Simulation summary

Valence-band holes in ordered CdTe0.875Se0.125 (No. 216) was studied in HSE06+SOC, where its peak τ-scaled power factor σS²/τ at 300 K equals 5.8 ×10¹⁰ W/(m K² s), its peak τ-scaled power factor σS²/τ at 600 K equals 16 ×10¹⁰ W/(m K² s) and its peak τ-scaled power factor σS²/τ at 900 K equals 27 ×10¹⁰ W/(m K² s).

Electron carriers in SrHg2Sn2 (No. 12) was studied in r2SCAN+SOC (remark: The undoped crystal's own electrons and holes change the coefficient by 10 μV/K or more up to 10²¹ per cm³ at 300 K, up to 10²¹ at 600 K and up to 10²¹ at 900 K, and the second set's often at heavier doping and lower temperature too. Those values hang on the overlap, and on giving electrons and holes the same relaxation time. r2SCAN can close a real gap), where its peak τ-scaled power factor σS²/τ at 300 K equals 0.16 ×10¹⁰ W/(m K² s), its peak τ-scaled power factor σS²/τ at 600 K equals 0.93 ×10¹⁰ W/(m K² s) and its peak τ-scaled power factor σS²/τ at 900 K equals 2.1 ×10¹⁰ W/(m K² s).

Electron carriers in Cu3VTe3S (No. 160) was studied in r2SCAN+SOC (remark: The undoped crystal's own electrons and holes change the coefficient by 10 μV/K or more up to 10¹⁹ per cm³ at 600 K and up to 10²⁰ at 900 K, and the second set's often at heavier doping and lower temperature too. Those values, of which some even have their sign reversed, hang on the gap, and on giving electrons and holes the same relaxation time. r2SCAN usually makes a gap too narrow. HSE06 gives these bands a gap of 0.99 eV), where its peak τ-scaled power factor σS²/τ at 300 K equals 17 ×10¹⁰ W/(m K² s), its peak τ-scaled power factor σS²/τ at 600 K equals 32 ×10¹⁰ W/(m K² s) and its peak τ-scaled power factor σS²/τ at 900 K equals 40 ×10¹⁰ W/(m K² s).

Within HSE06+SOC, electron carriers in Ba2Cu2TeSF2 (No. 99) is found to have a peak τ-scaled power factor σS²/τ at 300 K of 6.2 ×10¹⁰ W/(m K² s), a peak τ-scaled power factor σS²/τ at 600 K of 22 ×10¹⁰ W/(m K² s) and a peak τ-scaled power factor σS²/τ at 900 K of 42 ×10¹⁰ W/(m K² s).

Holes in YVO2(SeO3)2 (Aem2) was studied in r2SCAN+SOC, where its peak τ-scaled power factor σS²/τ at 300 K equals 5.9 ×10¹⁰ W/(m K² s), its peak τ-scaled power factor σS²/τ at 600 K equals 11 ×10¹⁰ W/(m K² s) and its peak τ-scaled power factor σS²/τ at 900 K equals 16 ×10¹⁰ W/(m K² s).

Within HSE06+SOC, valence-band holes in BaYCuTeSe2 (No. 63) is found to have a peak τ-scaled power factor σS²/τ at 300 K of 3.8 ×10¹⁰ W/(m K² s), a peak τ-scaled power factor σS²/τ at 600 K of 11 ×10¹⁰ W/(m K² s) and a peak τ-scaled power factor σS²/τ at 900 K of 20 ×10¹⁰ W/(m K² s).

Within HSE06+SOC, electrons in Sc(NH3)Cl3 (P-1) is found to have a peak τ-scaled power factor σS²/τ at 300 K of 7.6 ×10¹⁰ W/(m K² s), a peak τ-scaled power factor σS²/τ at 600 K of 7.7 ×10¹⁰ W/(m K² s) and a peak τ-scaled power factor σS²/τ at 900 K of 7.7 ×10¹⁰ W/(m K² s).

Within r2SCAN+SOC, valence-band holes in zinc orthoborate (No. 2) is found to have a peak τ-scaled power factor σS²/τ at 300 K of 9.1 ×10¹⁰ W/(m K² s), a peak τ-scaled power factor σS²/τ at 600 K of 11 ×10¹⁰ W/(m K² s) and a peak τ-scaled power factor σS²/τ at 900 K of 12 ×10¹⁰ W/(m K² s).

Within r2SCAN+SOC, valence-band holes in RbAu3Se2 (No. 164) is found to have a peak τ-scaled power factor σS²/τ at 300 K of 6.0 ×10¹⁰ W/(m K² s), a peak τ-scaled power factor σS²/τ at 600 K of 19 ×10¹⁰ W/(m K² s) and a peak τ-scaled power factor σS²/τ at 900 K of 35 ×10¹⁰ W/(m K² s).

Electron carriers in ordered AuTe0.5S0.5 (No. 8) was studied in r2SCAN+SOC (remark: The undoped crystal's own electrons and holes change the coefficient by 10 μV/K or more up to 10²⁰ per cm³ at 300 K, up to 10²⁰ at 600 K and up to 10²⁰ at 900 K, and the second set's often at heavier doping and lower temperature too. Those values hang on the overlap, and on giving electrons and holes the same relaxation time. r2SCAN can close a real gap. HSE06 gives these bands no gap), where its peak τ-scaled power factor σS²/τ at 300 K equals 4.2 ×10¹⁰ W/(m K² s), its peak τ-scaled power factor σS²/τ at 600 K equals 14 ×10¹⁰ W/(m K² s) and its peak τ-scaled power factor σS²/τ at 900 K equals 29 ×10¹⁰ W/(m K² s).

Valence-band holes in ordered Hg0.75Cd0.25Te (No. 31) was studied in r2SCAN+SOC (remark: The undoped crystal's own electrons and holes change the coefficient by 10 μV/K or more up to 10¹⁹ per cm³ at 300 K, up to 10¹⁹ at 600 K and up to 10²⁰ at 900 K, and the second set's often at heavier doping and lower temperature too. Those values, of which some even have their sign reversed, hang on the gap, and on giving electrons and holes the same relaxation time. r2SCAN can close a real gap), where its peak τ-scaled power factor σS²/τ at 300 K equals 3.6 ×10¹⁰ W/(m K² s), its peak τ-scaled power factor σS²/τ at 600 K equals 11 ×10¹⁰ W/(m K² s) and its peak τ-scaled power factor σS²/τ at 900 K equals 19 ×10¹⁰ W/(m K² s).

Electron carriers in HfZrGe2O8 (No. 119) was studied in HSE06+SOC, where its maximum power factor per unit relaxation time (PF/τ) for Seebeck magnitudes ≥ 100 μV/K at 300 K equals 3.0 ×10¹⁰ W/(m K² s) and its maximum power factor per unit relaxation time (PF/τ) for Seebeck magnitudes ≥ 100 μV/K at 600 K equals 8.3 ×10¹⁰ W/(m K² s).

Valence-band holes in CaZnSi2O6 clinopyroxene was studied in r2SCAN+SOC, where its peak τ-scaled power factor σS²/τ at 300 K equals 11 ×10¹⁰ W/(m K² s), its peak τ-scaled power factor σS²/τ at 600 K equals 18 ×10¹⁰ W/(m K² s) and its peak τ-scaled power factor σS²/τ at 900 K equals 20 ×10¹⁰ W/(m K² s).

Electron carriers in cesium octafluororhenate(VII) (No. 129) was studied in r2SCAN+SOC (remark: The electrons are so heavy that they may hop rather than move in bands, which the calculation assumes), where its peak τ-scaled power factor σS²/τ at 300 K equals 6.9 ×10¹⁰ W/(m K² s), its peak τ-scaled power factor σS²/τ at 600 K equals 5.1 ×10¹⁰ W/(m K² s) and its peak τ-scaled power factor σS²/τ at 900 K equals 3.7 ×10¹⁰ W/(m K² s).

Within r2SCAN+SOC, valence-band holes in MgAl10O16 (No. 160) (remark: The holes are so heavy that they may hop rather than move in bands, which the calculation assumes) is found to have a peak τ-scaled power factor σS²/τ at 300 K of 11 ×10¹⁰ W/(m K² s), a peak τ-scaled power factor σS²/τ at 600 K of 9.8 ×10¹⁰ W/(m K² s) and a peak τ-scaled power factor σS²/τ at 900 K of 10 ×10¹⁰ W/(m K² s).

Valence-band holes in BaCa6V4O17 (No. 166) was studied in r2SCAN+SOC (remark: The holes are so heavy that they may hop rather than move in bands, which the calculation assumes), where its peak τ-scaled power factor σS²/τ at 300 K equals 1.1 ×10¹⁰ W/(m K² s), its peak τ-scaled power factor σS²/τ at 600 K equals 0.63 ×10¹⁰ W/(m K² s) and its peak τ-scaled power factor σS²/τ at 900 K equals 0.46 ×10¹⁰ W/(m K² s).